{"compound": "SrGeBr6", "space_group": "Fm-3m, No. 225", "method": "DFT-PBEsol", "lowest optical phonon at the zone centre (negative if imaginary) [cm⁻¹]": -42.41}
{"compound": "C6H3F5O3Se", "space_group": "P-1, No. 2", "system": "under 0.5 GPa", "method": "HSE06+D3(BJ)", "lowest optical phonon at the zone centre (negative if imaginary) [cm⁻¹]": 19.18}
{"compound": "C18H12N2O2", "space_group": "C2", "system": "at 6 GPa", "method": "PET-OMat-S+D3(BJ) (machine-learned potential)", "lowest optical phonon at the zone centre (negative if imaginary) [cm⁻¹]": 91.78}
{"compound": "Mg3AgFe2", "space_group": "P4/mmm, No. 123", "method": "MACE-MPA-0 (machine-learned potential)", "lowest optical phonon at the zone centre (negative if imaginary) [cm⁻¹]": 68.20}
{"compound": "Ge5SnSe4Te2", "space_group": "Pmm2", "method": "PET-OMAD-S (machine-learned potential)", "lowest optical phonon at the zone centre (negative if imaginary) [cm⁻¹]": -124.4}
{"compound": "Mg5CdS5Se", "space_group": "P3m1, No. 156", "method": "DFT-PBEsol", "lowest optical phonon at the zone centre (negative if imaginary) [cm⁻¹]": 32.30, "mean electronic relative permittivity": 4.524, "long-wavelength refractive index (mean over directions)": 2.127, "birefringence (extraordinary less ordinary index)": 0.012}
{"compound": "ordered Zn0.4Hg0.6Te", "space_group": "I-4m2, No. 119", "method": "Stillinger-Weber (force field)", "lowest optical phonon at the zone centre (negative if imaginary) [cm⁻¹]": 29.54}
{"compound": "C14H30Cl2N4O8", "space_group": "P1, No. 1", "system": "under 2 GPa", "method": "rVV10", "lowest optical phonon at the zone centre (negative if imaginary) [cm⁻¹]": 39.13}
{"compound": "InGa3As3Bi", "space_group": "R3m, No. 160", "method": "MACE-MPA-0 (machine-learned potential)", "lowest optical phonon at the zone centre (negative if imaginary) [cm⁻¹]": 23.70}
{"compound": "KTi2PbO6", "space_group": "C2/c", "method": "MACE-MPA-0 (machine-learned potential)", "lowest optical phonon at the zone centre (negative if imaginary) [cm⁻¹]": -151.9}
{"compound": "Ga2La", "space_group": "P6/mmm, No. 191", "system": "-2% axial strain in the [1-100] direction", "method": "DFT-PBEsol", "lowest optical phonon at the zone centre (negative if imaginary) [cm⁻¹]": 56.67}
{"compound": "Mn3FeZn12", "space_group": "Im-3m", "method": "MACE-MPA-0 (machine-learned potential)", "lowest optical phonon at the zone centre (negative if imaginary) [cm⁻¹]": 98.95}